Computed values

A surface O atom (bonded to Ga and 2 Zn; 2.8 Å below the adsorbate-free surface's top heavy atom) beside intact adsorbed pyridine on am-InGaZnO4 with a surface OH concentration of 6.9 per nm² (θ = 0.86 nm⁻²) was studied in r²SCAN+rVV10 (remark: one small patch, and a learned potential made the glass; the surface is metastable, as it has a lower form; a bond of the surface opens), where its bonded O–Ga distance equals 1.79 angstrom, its d_min(O–Zn) equals 1.90 angstrom and its max. O-Zn bond distance equals 1.92 angstrom.